Calculations on MgSr2AsP (space group Cmc2_1, no. 36) with r²SCAN+rVV10 yield a formation energy of -1.25 eV/atom.

Calculations on C3H8CaNO7P (space group P2_1, no. 4) with r²SCAN+rVV10 yield a formation energy of -1.29 eV/atom.

With r2SCAN, we obtain for Ti4VRh3 (space group P4/mmm) a formation energy of -0.65 eV/atom.

Calculations on Ba4Sm2Cu2O9 (barium samarium copper oxide) (space group P-4n2, no. 118) with r2SCAN yield a formation energy of -2.65 eV/atom.

Calculations on the Pd-Pt-Cu compound Pd3Pt2Cu4 (space group C2/m, no. 12) with r2SCAN yield a formation energy of -0.12 eV/atom.

With r2SCAN, we obtain for the Mg-In compound MgIn19 (space group P4/mmm, no. 123) a formation energy of -0.01 eV/atom.

With r²SCAN+rVV10, we obtain for Sc6Bi5Sb (scandium bismuth antimonide) (space group C2/m, no. 12) a formation energy of -0.90 eV/atom.

Calculations on the Mg-Ni-Ga compound MgNi4Ga8 (space group I4/mmm, no. 139) with r2SCAN yield a formation energy of -0.27 eV/atom.